DFT results

GLLB-SC gives Al3Ga2Sb5 (Cm, #8) ((001) biaxial strain, ε = -4.5%) a direction-averaged hole mass mh (harmonic mean) of 0.156 m0. PBE+U gives Hf2TiSiO8 (I-4m2) a direction-averaged hole mass mh (harmonic mean) of 4.870 m0. LAK predicts that Sr2AlSbO6 (Fm-3m) (+2.25% uniaxial strain along [110], other dimensions held) has a direction-averaged hole mass mh (harmonic mean) of 1.016 m0, an E(ε) − E(0) of 5.804 meV atom⁻¹ and an axial stress under uniaxial loading (tensile positive) of 7.275 GPa. PBE+D3(BJ) predicts that AlB3N4 (Imm2, #44) (at a pressure of 6 GPa) (remark: doubtful) has a direction-averaged hole mass mh (harmonic mean) of 1.172 m0. DFT (PBE) gives ScLaS3 (Pnma, #62) ((010) biaxial strain, ε = -2.25%) a direction-averaged hole mass mh (harmonic mean) of 0.489 m0. rVV10 predicts that B2NP (C2/m, #12) has a direction-averaged hole mass mh (harmonic mean) of 0.604 m0, a GH of 57.92 GPa, a Hill Young's modulus EH of 142.9 GPa and a Voigt-Reuss-Hill Poisson ratio ν_VRH of 0.234. DFT (PBE) predicts that ScBi2LaO6 (R3, #146) (remark: doubtful) has a direction-averaged hole mass mh (harmonic mean) of 2.314 m0. DFT (PBE) gives a sheet of AgBP2S6 (+0.75% biaxial strain in its plane) a direction-averaged hole mass mh (harmonic mean) of 0.849 m0, an E(ε) − E(0) of 0.739 meV atom⁻¹ and a mean normal membrane stress (tension positive) of 0.459 N/m. r2SCAN+rVV10 predicts that elemental selenium (P3121, #152) ((0001) in-plane biaxial strain of +3%, no out-of-plane cell relaxation) has a direction-averaged hole mass mh (harmonic mean) of 0.453 m0, an E(ε) − E(0) of 3.629 meV atom⁻¹ and an average in-plane stress (tensile positive) of 0.737 GPa. When unstrained Se (trigonal, P3121) is measured, the hole mass is 1.4 m_e (density-of-states). rev-vdW-DF2 gives Mo2SSe2Te (P3m1, #156) ((0001) in-plane biaxial strain of +1.5%, no out-of-plane cell relaxation) a direction-averaged hole mass mh (harmonic mean) of 0.937 m0, an E(ε) − E(0) of 5.774 meV atom⁻¹ and an average in-plane stress (tensile positive) of 3.036 GPa. r2SCAN+rVV10 predicts that ZnMgSi2N4 (Pc, #7) (at a pressure of 20 GPa) has a direction-averaged hole mass mh (harmonic mean) of 1.087 m0. DFT (PBE) predicts that GeHf5N8 (I-4) (-2.25% biaxial strain in the (001) plane, other dimensions held) has a direction-averaged hole mass mh (harmonic mean) of 1.960 m0 and an average in-plane stress (tensile positive) of -4.522 GPa. DFT (PBEsol) predicts that wurtzite CdSe (P63mc) has a direction-averaged hole mass mh (harmonic mean) of 0.149 m0, a GH of 14.12 GPa, a Hill Young's modulus EH of 39.02 GPa, an elastic stiffness constant C11 of 74.79 GPa and an elastic stiffness constant C12 of 47.90 GPa. When it is measured, the hole mass is 0.6 m_e, the shear modulus is 15.3 GPa, the Young's modulus is 50 GPa, the C11 is 74.9 GPa (single crystal, 298 K) and the C12 is 45.16 GPa (hexagonal, single crystal, 298 K). DFT (PBEsol) gives WGePbO6 (P2, #3) (at a pressure of 1 GPa) a direction-averaged hole mass mh (harmonic mean) of 2.446 m0. RPBE predicts that TaScBa2O6 (Pmm2, #25) (remark: doubtful) has a direction-averaged hole mass mh (harmonic mean) of 1.625 m0. DFT (PBEsol) predicts that strontium lanthanum gallate (I4mm, #107) (uniaxial [110] strain of +2%, laterally clamped) (remark: doubtful) has a direction-averaged hole mass mh (harmonic mean) of 2.377 m0. DFT (PBEsol) gives ZrPb4O6 (R-3c, #167) a direction-averaged hole mass mh (harmonic mean) of 0.855 m0. GLLB-SC gives ZrSiC2 (R3m) a direction-averaged hole mass mh (harmonic mean) of 0.863 m0. DFT (PBEsol) predicts that copper(I) chromite (C2/m, #12) ((001) biaxial strain, ε = +1%) (remark: doubtful) has a direction-averaged hole mass mh (harmonic mean) of 1.645 m0. DFT-LDA predicts that Al3ScO6 (R3, #146) (remark: doubtful) has a direction-averaged hole mass mh (harmonic mean) of 1.020 m0. DFT (PBEsol) gives Ga4P3As (I-42m, #121) a direction-averaged hole mass mh (harmonic mean) of 0.178 m0, a GH of 50.67 GPa, a Hill Young's modulus EH of 125.7 GPa, an elastic stiffness constant C11 of 128.1 GPa and an elastic stiffness constant C12 of 57.24 GPa. DFT (PBE) gives a nanosheet of BiSbTe3 a direction-averaged hole mass mh (harmonic mean) of 0.475 m0. optB88-vdW gives HfTiPb2O6 (Pmm2, #25) ((001) biaxial strain, ε = -1%) (remark: doubtful) a direction-averaged hole mass mh (harmonic mean) of 0.520 m0. PBE+D3(BJ) predicts that a nanosheet of Ga4N3Cl3 (εxx = +2%, other strain components zero, x ∥ shortest lattice vector) has a direction-averaged hole mass mh (harmonic mean) of 2.256 m0.